First-principles data

Q: What does r²SCAN+rVV10 give for titanium-doped tetragonal-phase Hf$_{0.5}$Zr$_{0.5}$O$_{2}$ (P42/nmc), doping level 6.25% of cation sites (in-plane lattice fixed to the polar phase's (001) plane at -3% biaxial strain, most stable orientation of this phase, one Hf$_{15}$Zr$_{15}$Ti$_{2}$O$_{64}$ special quasirandom structure) (remark: the tetragonal cell is distorted, and is tetragonal only on average)?
A: The effective coordination number (ECN) of Ti is 4.4, the average bond length l$_{av}$ of Ti is 1.878 Å, the effective coordination number (ECN) of Hf is 6.3, the average bond length l$_{av}$ of Hf is 2.103 Å, the effective coordination number (ECN) of Zr is 6.5 and the average bond length l$_{av}$ of Zr is 2.129 Å.

Q: What does r²SCAN+rVV10 give for ZrO$_{2}$ with the monoclinic P21/c structure and 6.25% cationic substitution by Ti (in-plane lattice fixed to the polar phase's (001) plane at -1% biaxial strain, most stable orientation of this phase, one Zr$_{30}$Ti$_{2}$O$_{64}$ special quasirandom structure)?
A: The effective coordination number (ECN) of Ti is 5.9, the average bond length l$_{av}$ of Ti is 2.009 Å, the effective coordination number (ECN) of Zr is 6.7, the average bond length l$_{av}$ of Zr is 2.131 Å, the effective coordination number (ECN) of O is 3.4 and the average bond length l$_{av}$ of O is 2.122 Å.

Task: estimate the r²SCAN+rVV10 result for polar orthorhombic (Pca21) HfO2 with Ti on 6.25% of the cation sites (clamped to the polar phase's (001) plane at -3% biaxial strain, in its own lowest orientation, one quasi-random Hf30Ti2O64 cell).
Answer: effective coordination number (ECN) of Ti 6.1, average bond length l$_{av}$ of Ti 2.017 Å, effective coordination number (ECN) of Hf 6.8, average bond length l$_{av}$ of Hf 2.121 Å, effective coordination number (ECN) of O 3.4 and average bond length l$_{av}$ of O 2.111 Å

Task: estimate the r²SCAN+rVV10 result for TiO$_{2}$ in the rutile structure with Al on 2 of the Ti sites and 1 O site left vacant in 8 formula units (lowest-energy config. found, (110) film, ε$_{biaxial}$ = -2%, SG Cm) (remark: not checked against measurements).
Answer: ECN of Ti 5.3, maximum displacement of titanium atoms from their ideal sites 0.47 Å and maximum displacement of oxygen atoms from their ideal sites 0.27 Å

Task: estimate the r²SCAN+rVV10 result for the perovskite polymorph of BaTiO$_{3}$ ((001) film, 0% epitaxial strain, R3m structure) (remark: not checked against measurements).
Answer: ECN of Ti 5.2, maximum displacement of titanium atoms from their ideal sites 0.18 Å and maximum displacement of oxygen atoms from their ideal sites 0.03 Å